Calculated properties

Compound  Space group  Case  Theory  Lowest optical phonon at the zone centre (negative if imaginary) [cm⁻¹]
Hf2ZrN  Cmmm, No. 65  -  DFT-HSE06  114.6
Ag2In2Se3S  Pm  +2% uniaxial strain along [010], other dimensions held  DFT-PBEsol  24.63
SnPtS2Se2  C2/m, No. 12  [001] axis strained uniaxially by +1.6%  r2SCAN+D3(BJ)  87.29
CsLi2As  R-3m, No. 166  -  MACE-MPA-0 (machine-learned potential)  41.66
Re6AlGe  Pm-3, No. 200  -  DFT-PBEsol  37.18
ordered Mg0.5Hg0.5Se  I-42d, No. 122  [001] axis strained uniaxially by -2%  DFT-r2SCAN  28.16
CsRbOsO2F4  Cm, No. 8  -  DFT-PBEsol  47.49
GeSc2STe3  R3m, No. 160  -  r2SCAN+rVV10  35.45